Simulation summary

compound  space group  functional  remark  result
titanium palladium antimonide Ti2PdSb3  P-4m2  r²SCAN  -  density 7.730 g/cm³; mean distance to the nearest neighbour 2.823 Å; lattice constant a 3.846 Å; lattice constant c 8.242 Å; mean distance from the Ti site to its 9 nearest neighbours 2.896 Å
GeTe3  P4/mmm  LDA  doubtful: the k-mesh, or the interpolation on it, may be too coarse  density of states within about 0.2 eV of the Fermi level 0.378 states/eV per atom; mean Fermi velocity 11.78 10⁵ m/s